Computed values

formula & space group & theory & formation energy per atom [eV/atom] \\
\hline
Mo$_3$TaTi & Fmm2, orthorhombic & DFT (PBEsol) & -0.08 \\